Simulation summary

ordered IrIn₀.₅Ga₀.₅ (space group P4/mmm, tetragonal) by r2SCAN -> bulk modulus 218 GPa
Sb1 Sm2 Sn1 (space group R3̄m, rhombohedral) by r2SCAN (remark: 4f moments left out) -> magnetic moment 0.0 μB/atom
Ge6 N8 Te4 Zr25 (space group C2/m, monoclinic) by r2SCAN -> formation energy -1.3 eV/atom
Ru2 Sb1 Ti1 (space group I4/mmm, tetragonal), (102) facet by r2SCAN -> surface energy 1.7 J/m2
GaVO2 (space group R-3m), neutral O vacancy by r2SCAN -> change of the net moment by a vacancy 0.05 μB
As2 In2 Mg1 (space group P6₃/mmc, hexagonal) by HSE06 -> volume 25 Å³/atom
Ag1 As1 Se2 (space group C2/c, monoclinic) by r2SCAN+rVV10 (remark: with most of the surface rearranged) -> mean surface energy of the equilibrium shape 0.43 J/m², share of the equilibrium shape on its main form of face 29 %, flatness of the equilibrium shape 1.02, elongation of the equilibrium shape 1.37, sphericity of the equilibrium shape 0.93, formation energy of a 5 nm particle -0.058 eV per atom
ordered Ta₇Te₅.₅Se₇.₅ (space group R3, rhombohedral) by r2SCAN -> magnetic moment 0.0 μB/atom